Calculated properties

- PtAgCu3 (Cm): r²SCAN+rVV10 volume 13.4 Å³ per atom
- Ti3MoAl2 (P-3m1): r²SCAN (remark: without LO-TO splitting) top optical phonon 378 cm⁻¹
- LiLuTe2 (R-3m): LDA mean electron mass 0.33 electron masses
- Ti3Mo3Ge2Si (P-62m), ε_[0001] = +2%, uniaxial: mBEEF theoretical band gap 0.00 eV